crystal	space group	system	method	calculated energy gap [eV]
LiBa4Bi3O12	#229	+1% axial strain in the [111] direction	PBEsol+D3(BJ)	0.40
SrSe2	#15	using the CaSe2 cell parameters	HSE06	1.20
Sc3BP4	R3m	on the lattice of Al3BP4	r2SCAN	1.05
Sr2Ga2Bi	#65	(001)-plane biaxial strain: +2%	HSEsol+SOC	0.00
InGe2Te3	#71	(001)-plane biaxial strain: +1.5%	HSE06	0.00
C5H4N2O2	#11	-	v2-sregTM	2.89
IrRh3Al12	#44	-	BEEF-vdW	0.00
Co3AgCu4	P2/m	-	mBEEF	0.00
BaSeBr	Immm	on the lattice of BaSBr	r2SCAN+D4	1.99
Mg4SeSTe2	#40	-	HSE06	2.67
C4H16B5NO11	#1	(001)-plane biaxial strain: -1.5%	r2SCAN+rVV10	6.05
CdCu2ZnO4	Cmmm	-	LDA	0.00